crystal, symmetry, system, functional, remark, result
SnGe2SiO8, #35, "neutral Ge vacancy defect (v_Ge) (site 1 of 2), 24-atom cell, from the pure elements", PW91, doubtful: it includes the strain energy of another functional's geometry, formation enthalpy 10.15 eV
V2InB2, Cmmm, -, PBEsol, -, average volume per atom 11.3 A^3/atom
AlGa2N3(100), #44, 7.9 Å film, PBE+D3(BJ), -, valence band maximum below the vacuum level 5.55 eV
SrZrB4C4, P4/m, "Ba substituting for Sr, 1 in 4", PBEsol, -, density of states within about 0.4 eV of the Fermi energy 0.119 states/eV per atom
RbKSe3, #8, -, PET-OMat-S+D3(BJ) (machine-learned potential), -, average volume per atom 31.3 A^3/atom
LaCo3Ni2, Cmmm, -, MACE-MPA-0 (machine-learned potential), -, ΘD (elastic) 322.3 K
Sr2Cu3O5, #71, -, RPBE, -, formation enthalpy -1.47 eV per atom
chalcopyrite CuInTe2(110), -, 4.3 Å film, LDA, -, surface energy γ 0.42 J m-2
GeC3, #115, "neutral C vacancy defect (v_C) (next to 2 C), 32-atom cell", PBEsol, -, maximum host-atom displacement 0.329 Å
PbBrI, P3m1, "sheet, 2 layers", rev-vdW-DF2, -, cleavage energy Ecl 0.19 J m-2
YAl2N3(110), #36, 10.0 Å film, PBEsol, -, average nearest-neighbor distance ⟨dNN⟩ 1.926 Å; film thickness (nucleus to nucleus) 8.456 Å; minimum atomic pair distance r_min 1.817 Å
CuAu-ordered AlInAs2, -, "Zn-on-In substitution (Zn_In), 1 in 8", PBEsol, -, ΔE_sub 0.55 eV
KCO2, Pbam, -, PBE, -, calculated E_gap 2.78 eV
WTi4C5, #166, -, r2SCAN, -, density of states within about 0.4 eV of the Fermi energy 0.228 states/eV per atom
LuOF(0001), #166, 6.2 Å film, r2SCAN, -, valence band maximum below the vacuum level 6.74 eV
SrCaCu10, #191, "neutral Ca-on-Cu antisite (Ca_Cu) (site 1 of 3), 36-atom cell", PBE, -, mean outward displacement of first-shell atoms from the defect site 0.153 Å; maximum host-atom displacement 0.194 Å
AlBN2, #160, -, r2SCAN, -, unit-cell edge length a 2.853 Å; cell parameter along the c axis 13.97 Å; calculated density 3.330 g/cm^3; average nearest-neighbor distance ⟨dNN⟩ 1.643 Å; minimum atomic pair distance r_min 1.520 Å
Ga8Se5S3, -, nanosheet, PBE, -, calculated E_gap 1.94 eV
Cu2O, Pn-3m, "F substituting for O, 1 in 8", AM05, -, ΔE_sub 1.28 eV
Ir2P, -, "(111) film, about 10 Å thick", optB88-vdW, -, vacuum work function 5.27 eV
AlN, -, "neutral Al vacancy defect (v_Al), 36-atom cell", PBE, -, net magnetic moment of the simulation cell (spin only) 3 Bohr magnetons; largest on-site spin moment 0.629 Bohr magnetons
Ag2ClBr, P3m1, "Zn substituting for Ag (next to 1 Br and 3 Cl), 1 in 18", PBEsol, -, calculated max. energy gap near EF 0.858 eV; calculated E_gap (HOMO-LUMO) 0.000 eV
Ti2VCN2(11-20), #156, 8.9 Å film, r2SCAN, -, vacuum work function 3.44 eV
ReNCl4, #79, "neutral Re vacancy defect (v_Re), 24-atom cell", PBEsol, -, net magnetic moment of the simulation cell (spin only) 1 Bohr magnetons; largest on-site spin moment 0.343 Bohr magnetons